{"compound": "wurtzite AlN", "space_group": "P6_3mc", "system": "Na_Al center, charge +1, spin 3/2, about C3v symmetry, nucleus: N with 3 Al at 1.86 Å and 1 Na at 2.22 Å, 3.49 Å from the atom with the most spin", "method": "r2SCAN on HSE06 geometries", "remark": "in a test radical the isotropic part was over 25% off the all-electron value", "a_iso(¹⁴N) [MHz]": 6.71, "dipolar hyperfine coupling T of ¹⁴N (A∥ = A_iso + 2T) [MHz]": 5.19}
{"compound": "wurtzite GaN", "space_group": "P63mc", "system": "Mn on Ga's site next to interstitial Be, charge +2, spin 2, about Cs symmetry, nucleus: N with 1 Mn at 1.93 Å and 3 Ga at 1.97 to 1.98 Å, 1.93 Å from the atom with the most spin", "method": "HSE", "a_iso(¹⁴N) [MHz]": -3.60, "dipolar hyperfine coupling T of ¹⁴N (A∥ = A_iso + 2T) [MHz]": -1.84, "quadrupolar coupling constant CQ for nitrogen-14 [MHz]": 1.16, "ηQ": 0.09, "N↑ − N↓ in the atom's Voronoi cell [electrons]": -0.094, "s-projected spin magnetization within the atom's PAW sphere [electrons]": -0.007}